compound, symmetry, case, theory, remark, result
Os, "P6₃/mmc, no. 194", "unsupported 0.47-nm-thick nanosheet with (101̄0) faces, made, 4 atomic planes, both surfaces ending in Os 0.79 Å above the adjacent plane as cut", r2SCAN, this method missed its lab check on elements' work functions, work function 5.07 eV
appearance of Cl⁺ from gaseous SiCl₂(SH) under electron impact (co-products: SiCl(SH) + 2 e⁻), -, -, ωB97M-V//ωB97X-D3(BJ), not checked against measurements, thermodynamic threshold energy at 0 K 15.69 eV
bare C54-TiSi2(001), -, "surface Ti atom (bonded to 4 Si, and to O of the adsorbate; 0.2 Å above the adsorbate-free surface's top heavy atom) beside reacted O3 (split into 3 × O (on Si and Ti)), coverage 0.64 per nm²", r2SCAN on r2SCAN+rVV10 geometries, "the thin slab distorts; the surface is metastable, as it has a lower form; other products may be lower", "ground-state q_Bader(Ti) 1.49 e; Bader charge on Ti in the core-hole state, including the charge of the hole 1.09 e"
conversion of adsorbed NiCl₂ and adsorbed SiH₃ into adsorbed NiCl and adsorbed SiH₃Cl on Ni/Si-terminated NiSi(111), -, -, r2SCAN+rVV10//rev-vdW-DF2, this method puts whole depositions too far uphill, reaction energy with each species adsorbed separately 0.74 eV
solution-phase reaction HF + SiH₂(OH)(SnH₃) → SiH₂F(OH) + SnH₄ (solvent: water), -, "undissociated solutes at 1 mol L⁻¹ in pure water, no explicit solvent molecules", LC-ωPBE-D3(BJ)/SMD//B3LYP-D4, checked against only a few measurements; the continuum hydrates HF too weakly, change in Gibbs energy on reaction at 25 °C -121.6 kJ/mol
α-quartz SiO₂, -, "F substitutional on O complexed with a C substitutional on Si, charge +1, C1 symmetry, local vibrational mode: the 3rd highest of 4, mostly of atoms other than the defect's C and F", r2SCAN, "its lab check passed, but had no case like this; may lie within the host's longitudinal optical band", harmonic vibrational frequency 1244 cm^-1
Si(100) 2×1 with both atoms of every dimer bearing one Cl, -, "etch step (*Ge)2(*GeCl)SiCl → the surface without it + SiCl2(g) (SiCl2 leaving, with its neighbour's Cl; Ge in place of three of the site's Si neighbours), surface unit cell of 1.18 nm²", HSE06-D3(BJ)//r2SCAN+rVV10, r2SCAN+rVV10 missed its lab check on barriers; for the first to leave a perfect terrace, "activation energy 3.86 eV; reverse reaction barrier with the products still adsorbed 0.11 eV; effective barrier including desorption, defined as the largest rise from any state to a later state 4.53 eV"
tetragonal (P42/nmc) HfO2 with Ti on 12.5% of the cation sites, -, "clamped to the polar phase's (111) plane at 0% biaxial strain, in its own lowest orientation, one quasi-random Hf28Ti4O64 cell", PBEsol, "not checked against measurements; the tetragonal cell is distorted, and is tetragonal only on average", mean high-frequency relative permittivity 5.31